r2SCAN+rVV10 gives K6MgTe4 (P63mc) a nearest neighbours (Mg–Te) of 2.82 Å and a nearest neighbours (K–Te) of 3.41 Å.
DFT (r2SCAN) predicts that Mg5Ag3 (I4/mmm, No. 139) has a nearest neighbours (Mg–Ag) of 2.83 Å and a nearest neighbours (Mg–Mg) of 2.96 Å.
DFT (r2SCAN) gives Sr2YVO6 (C2/m) a nearest neighbours (V–O) of 1.88 Å, a nearest neighbours (Y–O) of 2.22 Å and a nearest neighbours (Sr–O) of 2.53 Å.
DFT (r2SCAN) predicts that Gd3In5 (Cmcm, No. 63) has a nearest neighbours (In–In) of 3.00 Å and a nearest neighbours (Gd–In) of 3.11 Å.